DFT results

DFT-PBE run on Zr₅Si₃C [P6₃/mcm] finished: net magnetic moment μ = 0.00 μB/atom